Calculated properties

Within r²SCAN on r²SCAN+rVV10 geometries, one H2O molecule in amorphous TiSi2O6 (remark: not checked against measurements; a learned potential made the glass; in some cells one of the path's saddles is unconfirmed, so the barrier may be too low, or a lower path may be missing) is found to have a barrier to permeation (highest point of the easiest path through the glass, relative to the free gas, median over 5 cells) of 0.27 eV and a barrier to diffusion (highest point of the easiest path through the glass, relative to the lowest site, median over 5 cells) of 1.17 eV.
One Ne atom in a-Zr2Al2O7 (at one cell's bottleneck, in a ring of 2 Al, 3 Zr and 5 O atoms, centred 1.5 Å from the nearest atom of the undisturbed glass, closest contact Ne to O 2.22 Å) was studied in rev-vdW-DF2 on r²SCAN+rVV10 geometries (remark: not checked against measurements; a learned potential made the glass; bonds of the glass change), where its barrier to permeation (highest point of the easiest path through the glass, relative to the free gas) equals 3.56 eV and its barrier to diffusion (highest point of the easiest path through the glass, relative to the lowest site) equals 2.41 eV.
One Ar atom in a-CaMgSi2O6 (at one cell's bottleneck, in a ring of 1 Ca, 2 Mg, 3 Si and 6 O atoms, centred 1.53 Å from the nearest atom of the undisturbed glass, closest contact Ar to O 2.50 Å) was studied in PBE0-D3(BJ) on r²SCAN+rVV10 geometries (remark: not checked against measurements; a learned potential made the glass; bonds of the glass change), where its barrier to permeation (highest point of the easiest path through the glass, relative to the free gas) equals 3.39 eV and its barrier to diffusion (highest point of the easiest path through the glass, relative to the lowest site) equals 2.72 eV.
Within rev-vdW-DF2 on r²SCAN+rVV10 geometries, one NO molecule in SiOCN (amorphous, 11 at% H, model formula Si40O40N18C10H14) (at one cell's bottleneck, in a ring of 8 Si, 2 C, 1 N and 5 O atoms, centred 1.96 Å from the nearest atom of the undisturbed glass, closest contact N to H 2.33 Å) (remark: not checked against measurements; the glass is a bond-switching model; the search can miss sites where the gas takes an electron or reacts) is found to have a barrier to permeation (highest point of the easiest path through the glass, relative to the free gas) of 0.88 eV and a barrier to diffusion (highest point of the easiest path through the glass, relative to the lowest site) of 1.25 eV.